B1 PbS, Clᵢ by r2SCAN+rVV10 → Q_Bader(Cl), q = -1 -0.66 e